With PBEsol, we obtain for the (001) facet of TiGeSi (C2/c, #15) (4.3 Å thick film) an average nearest-neighbor distance ⟨d_NN⟩ of 2.516 Å, a slab thickness d between the centres of the outermost atoms of 2.415 Å and a smallest interatomic separation of 2.412 Å.